Calculated properties

HfGa5 [Cmmm]
functional: r2SCAN
density of states within about 0.2 eV of the Fermi level: 0.386 states/eV per atom

MgTiF6 [R-3]
functional: PET-MAD-S 1.6 (machine-learned potential)
formation energy: -3.79 eV per atom